Formula, Functional, Remark, BDE(0 K) [eV]
the gas-phase dissociation Se(OH)(OEt) → Se(OH) + OEt, PBE0-D3(BJ)//ωB97X-D3(BJ), not checked against measurements; a structure keeps a stray imaginary mode, 2.28
gas-phase dissociation WCp2H2 → WCpH2 + Cp, ωB97M-V//ωB97X-D3(BJ), not checked against measurements; a ground state's spin is unsure, 5.37